Computed values

| Crystal | Space group | Case | Functional | Remark | Result |
|---|---|---|---|---|---|
| Ni5GeSi | P4/mmm | - | mBEEF | - | N(E) within ~0.4 eV of E_F 0.451 states/eV per atom |
| tetragonal Sc2RuZn2 | I4/mmm, #139 | (110) face, 9.1 Å film | hybrid DFT (HSE06) | - | N(E) within ~0.2 eV of E_F 0.384 states/eV per atom |
| rhombohedral Ni2AuIn4 | R-3m, #166 | (10-11) face, 10.7 Å film | DFT (r2SCAN) | - | mean nearest-neighbour (NN) spacing 2.608 angstrom; separation of the film's two opposite outermost atomic planes 9.346 angstrom; smallest interatomic separation 2.577 angstrom |
| monoclinic yttrium monocarbide | C2/m, #12 | (010) face, 7.0 Å film | DFT (r2SCAN) | - | mean nearest-neighbour (NN) spacing 1.878 angstrom; separation of the film's two opposite outermost atomic planes 5.358 angstrom; smallest interatomic separation 1.337 angstrom |
| Mo2S2SeTe | Cm | sheet, 2 layers | HSEsol | - | calculated minimum direct band gap 1.326 eV |
| pyrite-type lead dioxide | - | C incorporated on the O sublattice (C_O), 1 in 16 | DFT (r2SCAN) | - | unit-cell edge length a 5.477 angstrom; doped-site bond distance d_avg, averaged over the 3 nearest neighbours 2.032 angstrom; relative variation of the volume per atom 6.268 % |
| monoclinic Sr6Sn2O | P21/c, #14 | neutral Sr-site vacancy (V_Sr) (site 2 of 3), 36-atom cell, from the pure elements | DFT-PBEsol | doubtful | defect formation energy 0.72 eV |
| Y5Pd2Ag | Fmmm | - | optB88-vdW | - | N(E) within ~0.4 eV of E_F 1.139 states/eV per atom |